Calculated properties

Within DFT-PBEsol, La at the Y position (20-fold site) in Y-Cu-Al compound YCuAl$_{2}$ (C2/m, no. 12) (substituted fraction x = 1/9) is found to have a DOS within ~0.4 eV of E$_{F}$ of 0.543 states/eV per atom.